Simulation summary

At the RPBE ΔSCF on r2SCAN+rVV10 geometries level, a C atom (in C6H5S; bonded to H and 2 C, and to Mo of the surface; C-C 1.43 to 1.44 Å, C-surface Mo 2.55 Å; one of 2 alike) of reacted PhSH (split into C6H5S (on Mo) and H (on Mo)) on bare Mo(110) (coverage 0.89 per nm²) (remark: not checked against measurements; other products may be lower) shows a core-level C 1s binding-energy shift (relative to C bonded to H and 2 C in gaseous PhSH, 1.39 and 1.40 Å from its heavy neighbours, after adding the adsorbate-free surface's work function) of -1.09 eV.

According to detailed balance with unit sticking on optB88-vdW//rev-vdW-DF2, Cu(hfac)(vtms) adsorbed on Cu(111) (hfac: hexafluoroacetylacetonate, vtms: vinyltrimethylsilane, SiC5H12) (remark: the same calculation in rev-vdW-DF2 missed its lab check on binding energies) has a base-10 logarithm of the desorption rate constant in s⁻¹ at 200 °C of 1.3, a base-10 logarithm of the desorption rate constant in s⁻¹ at 300 °C of 4.1 and a base-10 logarithm of the desorption rate constant in s⁻¹ at 400 °C of 6.0.

According to ωB97M-V//ωB97X-D3(BJ), the gas-phase dissociative ionization e⁻ + SnMe3(OSiH3) → SnMe2(OSiH3)⁺ + CH3 + 2 e⁻ (remark: not checked against measurements) has a thermodynamic threshold (T = 0 K) of 9.67 eV.

According to r2SCAN+rVV10, t-Hf0.5Zr0.5O2:Gd (P42/nmc) with 12.5% Gd on the cation sublattice and 3.12% charge-compensating V_O on the O sublattice (zero pressure, one Hf14Zr14Gd4O62 SQS) (remark: this method missed its lab check; the tetragonal cell is distorted, and is tetragonal only on average; nearer to cubic than to tetragonal) has a ⟨ε^S⟩, static relative permittivity of 30.0, a lowest principal static dielectric constant at constant strain of 25.3, an intermediate principal value of the clamped static dielectric tensor of 30.7 and a largest principal low-frequency dielectric constant, clamped (fixed strain) of 34.1.

At the PBEsol at r2SCAN's lattice level, the V_Si–O_i complex in β-trisilicon tetranitride (C1-symmetric defect with net charge +3) shows an average O–N bond length over 2 bonds to the defect O of 1.405 Å.

At the TASK on r2SCAN+rVV10 geometries level, WSe2 (2H polytype, P63/mmc) containing 5.0×10²⁰ Nb atoms per cm³ on 3.12% of its W lattice sites (layered bulk crystal, periodic neutral dopants, pristine r2SCAN+rVV10 cell, no SOC) (remark: not checked against measurements) shows a number of free holes per dopant atom of 1.

At the r2SCAN-D4//ωB97X-D3(BJ) level, the gas-phase dissociative ionization e⁻ + BH(NMe3) → B(NMe3)⁺ + H + 2 e⁻ (remark: not checked against measurements; a ground state's spin is unsure) shows a thermodynamic threshold (T = 0 K) of 8.90 eV.

According to r2SCAN+rVV10, atomic F adsorbed on Ir(111), with a quarter layer of O in fcc hollows (2×2) (coverage of 0.98 × 10¹⁴ cm⁻²) has a distortion energy of the surface on adsorption of 0.04 eV, an adsorbate-surface interaction energy relative to the deformed fragments of -3.68 eV, a dispersion component of the adsorption energy from the nonlocal correlation functional of -0.10 eV, a change in vibrational zero-point energy (ZPE) due to adsorption of 0.05 eV and a highest-frequency harmonic mode of the adsorbate of 531 cm-1.